Simulation summary

[SevenNet-l3i5 (machine-learned potential)] tetragonal ordered Ta0.75Nb0.25Al in No. 139: ΔH_f = -0.30 eV per atom